First-principles data

With HSE06 on r2SCAN geometries, we obtain for a Ga atom (bonded to 4 O; 3.81 Å from the defect) at an O vacancy holding one H (charge -1; as H on metal; the missing O was bonded to 3 In and 1 Ga; nearest metals In at 1.6 Å, In at 1.8 Å, In at 2.2 Å, Zn at 3.5 Å and Ga at 3.6 Å) in glassy InGaZnO₄ (remark: such values missed their lab check; a learned potential made the glass; metals trap two of the electrons, and in HSE06 such forms are almost never as stable as charge +1; the sign means little, as η is near 1) a ⁷¹Ga QCC (C_Q) of -15.6 MHz.